Calculated properties

MgPtAs in F-43m
functional: HSE06
E_form: -0.72 eV per atom

AgVO3 in Cm
functional: HSE06+BSE
electron–hole binding energy of the lowest direct excitonic state: 0.944 eV
photon energy of the first optically allowed exciton resonance: 2.573 eV

rocksalt BaSe in Fm-3m, no. 225
functional: PBEsol
E_form: -2.07 eV per atom
lab value: formation enthalpy = -89 kcal/mol (298.15 K)

ZrSn5N8 in R-3m
functional: PET-MAD-S 1.6+D3(BJ) (machine-learned potential)
elastic modulus C44: 90.47 GPa
Poisson's ratio (Voigt–Reuss–Hill average): 0.274
longitudinal acoustic velocity (polycrystalline average): 6.715 km/s
polycrystalline transverse sound velocity: 3.746 km/s
ΘD (elastic): 526.3 K

MgTi3N in Pm-3m, no. 221
functional: PBEsol+DMFT
largest long-lived d-shell local moment in the paramagnetic state: 0.170 μ_B
maximum instantaneous local moment of a d shell: 1.654 μ_B
quasiparticle mass enhancement: 1.272

BSe in R-3m, no. 166, under biaxial strain of +1.6% in the (0001) plane
functional: evGW0@r²SCAN
computed Eg: 2.84 eV

D022 NbAl3
functional: r²SCAN
a-axis lattice constant: 3.834 Å
cell parameter along the c axis: 8.579 Å
density ρ: 4.578 g/cm³
average distance from each atom to its closest neighbor: 2.711 Å
mean bond length at the Nb site for 12-fold coordination: 2.821 Å
lab value: a = 3.845, c = 8.601 Å (D0_22); NbAl3 (DO22, I4/mmm): density = 4.5 g/cm³ (approximate)

LaCoSi3 in Fmm2, no. 42
functional: PBEsol+DMFT
largest long-lived d-shell local moment in the paramagnetic state: 0.065 μ_B
maximum instantaneous local moment of a d shell: 1.340 μ_B
quasiparticle mass enhancement: 1.099

TiNb2Si2C5 in P3m1, no. 156, in the ZrNb2Si2C5 lattice
functional: r²SCAN+D3(BJ)-ATM
average DOS within approximately ±0.2 eV of the Fermi level: 0.368 states/eV per atom

Ta7Pt in I4/mmm, -1% uniaxial strain along [100]
functional: HSE06
frequency of the lowest Γ-point optical mode (negative values denote imaginary frequencies): 97.73 cm^-1

ScInSnAl in Pmmm, no. 47
functional: TM
average DOS within approximately ±0.2 eV of the Fermi level: 0.448 states/eV per atom

NaLi2MoF6 in R-3, no. 148, uniaxial [0001] strain of +3%, laterally clamped
functional: PBEsol
remark: without LO-TO splitting
top zone-centre optical mode: 514 cm^-1